Within DFT (PBEsol), Sr2ZnF6 [I4/mmm] is found to have a median photon energy of the optical transitions of 12.60 eV and a reciprocal of the direction-averaged inverse hole effective mass of 1.180 m_e.
ordered Sc0.6Al0.4N [I-4m2, No. 119] was studied in vdW-DF (remark: doubtful: it includes the strain energy of another functional's geometry), where its E_f equals -1.8 eV atom⁻¹.
ZrTiPd2Cu2Al2 [P-4m2, No. 115] (+1.5% uniaxial strain along [001]) was studied in DFT (r2SCAN), where its lattice parameter a equals 4.343 Å, its unit-cell edge length c equals 6.395 Å, its ρ_calc equals 7.337 g cm⁻³, its ⟨dNN⟩ equals 2.663 Å, its shortest Al nearest-neighbour distance equals 2.628 Å and its largest Al–ligand distance in the first coordination shell equals 3.198 Å.
LiYbSn [P-6m2, No. 187] was studied in MACE-MPA-0 (machine-learned potential), where its E_f equals -0.6 eV atom⁻¹.